Simulation summary

When NaSnBi (P63mc) is calculated with hybrid DFT (HSE06), the calculated band-gap energy is 0.00 eV.

When MgGeAs2 (I-42d) (-1.2% biaxial strain in the (100) plane) is calculated with DFT (LDA), the calculated band-gap energy is 0.66 eV.

We ran B3LYP on tetragonal CsSrP (cesium strontium phosphide) (P4/nmm) (in the unit cell of CsCaP) and found that its calculated band-gap energy is 2.60 eV.

We ran DFT (LDA) on PbP2O6 (P-31m) (at 7.5 GPa) and found that its calculated band-gap energy is 3.53 eV.